Calculated properties

With ωB97M-V/C-PCM//B3LYP-D4, we obtain for the aqueous cleavage of the Si-Ge bond of SiH2(GeH3)-GeH3 (a cluster model of SiGe) by OH⁻ with N(CH3)4⁺ (3 further explicit waters, etchant at 1 mol/L, its parts already together, associative path) (remark: this method missed its lab check) a Gibbs energy of the reactant complex relative to the separated reactants (25 °C) of 37.7 kJ/mol, a Gibbs energy of the first intermediate relative to the separated reactants (adduct, 25 °C) of 6.5 kJ/mol, a Gibbs energy of the second intermediate relative to the separated reactants (with the bond broken and a new group on the center, 25 °C) of -1.2 kJ/mol, a Gibbs energy of the third transition state relative to the separated reactants (H transfer, 25 °C) of 9.3 kJ/mol and a Gibbs energy of the product complex relative to the separated reactants (25 °C) of -63.4 kJ/mol.
With r²SCAN+rVV10, we obtain for a free-standing (001) film of 6 cation layers cut from non-polar orthorhombic (Pbcn) HfO2 (indexed on a 4.9 × 5.7 × 5.2 Å cell, with 1 H2O taken up on each face per 28 Å² cell) (remark: not checked against measurements) a surface stress along the cell's 4.90 Å edge (positive if tensile) of 0.66 N/m, a surface stress perpendicular to the cell's 4.90 Å edge (positive if tensile) of -0.43 N/m and a magnitude of the shear surface stress along the cell's 4.90 Å edge of 0.01 N/m.
Calculations on a shorted capacitor of polar (Pca21) Hf0.5Zr0.5O2 (001) between O-ended IrO2(100) electrodes (8 cation planes thick, ordered alloy, rutile IrO2 strained to fit the film, abrupt single-domain model, polarization counted from cubic fluorite, polarized from bottom to top, with one O moved from the film's outermost layer into the electrode at the top interface, one per 79 Å², neutral cell, planes counted from the interface that the polarization points away from) with r²SCAN+rVV10 (remark: not checked against measurements; an electrode reconstructed; the film became distorted at an interface) yield a density of states at the Fermi level in cation plane 1 of 0.050 per eV per cation, a density of states at the Fermi level in cation plane 2 of 0.0030 per eV per cation, a density of states at the Fermi level in cation plane 3 of 0.00037 per eV per cation, a density of states at the Fermi level in cation plane 4 of 2.4e-05 per eV per cation, a density of states at the Fermi level in cation plane 5 of 1.4e-05 per eV per cation and a density of states at the Fermi level in cation plane 6 of 0.00014 per eV per cation.
Calculations on the decomposition of surface-bound SiF4 to surface-bound SiF3 and fluorine adatom on Mo(321) with harmonic transition-state theory on r²SCAN+rVV10//rev-vdW-DF2 (remark: the same calculation in rev-vdW-DF2 missed its lab check on barriers; the saddle is mainly another motion than the bond's breaking) yield a log10 of the forward rate constant in s⁻¹ (200 °C) of 11.2, a log10 of the forward rate constant in s⁻¹ (300 °C) of 11.4, a log10 of the forward rate constant in s⁻¹ (400 °C) of 11.5, a log10 of the backward rate constant in s⁻¹ (300 °C, per site at unit coverages) of -5.2 and a log10 of the reaction probability per collision from the gas (300 °C) of -0.3.
Calculations on dissolved Ru in Zr (space group P63/mmc) with r2SCAN (remark: this method missed its lab check on differences between solutes) yield an equilibrium activation energy of diffusion by vacancies, from its most stable site of 2.94 eV.
With r2SCAN, we obtain for an In atom (neighbours O at 2.04, 2.06, 2.12 and 2.21 Å; H at 1.89 Å; nearest metal Zn at 3.01 Å; 1.89 Å from the defect) at interstitial H (charge 0; as H on metal; nearest metals Zn at 1.7 Å, In at 1.9 Å, In at 3.4 Å, In at 3.5 Å and Zn at 3.6 Å) in non-crystalline In–Ga–Zn oxide with [In]:[Ga]:[Zn] = 3:1:1 (remark: a learned potential made the glass; the structure isn't a minimum in HSE06; this method's Ga and In couplings were 30 to 70% too small in two measured radicals; the isotropic part lacks core polarization; this form is never the stable one in HSE06) an isotropic ¹¹⁵In hyperfine coupling of -49.0 MHz, a principal ¹¹⁵In hyperfine value (smallest in size) of -10.0 MHz, a principal ¹¹⁵In hyperfine value (middle in size) of -63.0 MHz and a principal ¹¹⁵In hyperfine value (largest in size) of -73.0 MHz.
Calculations on the gas-phase reaction Co(iPr-amd)2 → CoH(iPr-amd) + CH3CH(CH3)NC(CH3)NC(CH3)CH3 (iPr-amd: N,N'-diisopropylacetamidinate) with r²SCAN-D4//PBE0-D3(BJ) (remark: not checked against measurements) yield a reaction enthalpy at 298 K of 242.7 kJ/mol.
With HSE06 on r²SCAN geometries, we obtain for a Zn atom (bonded to 4 O at 1.90 to 2.13 Å) in a-InZnO (In:Zn = 1:1) (defect-free, quenched sample 3) (remark: such values missed their lab check; a learned potential made the glass) a quadrupole coupling C_Q of ⁶⁷Zn of 24.5 MHz.
Calculations on the gas-phase dissociative electron attachment e⁻ + WH2F2 → WHF2⁻ + H with PBE0-D3(BJ)//ωB97X-D3(BJ) (remark: not checked against measurements; a ground state's spin is unsure) yield a thermochemical threshold energy at 0 K of 1.86 eV.
Calculations on an O atom (bonded to 1 In, 1 Ga and 1 Zn; 2.82 Å from the defect) at an O vacancy (charge 0; the missing O was bonded to 2 In and 1 Zn; nearest metals Zn at 1.7 Å, In at 1.9 Å, In at 2.4 Å, Zn at 2.9 Å and Zn at 3.1 Å) in amorphous InGaZnO4 (cooled at 270 K/ps) with r2SCAN (remark: such values missed their lab check; a learned potential made the glass) yield a quadrupole coupling C_Q of ¹⁷O of 5.26 MHz and a field-gradient asymmetry η of 0.50.
With DD-PBE0 on r²SCAN+rVV10 geometries, we obtain for BaSnO3 in its perovskite form ((110) film at 0% biaxial strain, space group Pm-3m) (remark: not checked against measurements) a computed band gap of 2.90 eV.
With LAK on r²SCAN geometries, we obtain for an O atom (bonded to 2 In and 1 Zn; 2.95 Å from the defect) at an O vacancy holding one H (charge +1; as H on metal; the missing O was bonded to 3 In and 1 Zn; nearest metals In at 1.9 Å, In at 2.2 Å, In at 2.3 Å, Ga at 3.5 Å and Zn at 3.5 Å) in amorphous In-Ga-Zn oxide (In:Ga:Zn = 2:1:1) (remark: such values missed their lab check; a learned potential made the glass; includes a lasting rearrangement of the glass) a quadrupole coupling C_Q of ¹⁷O of 2.66 MHz.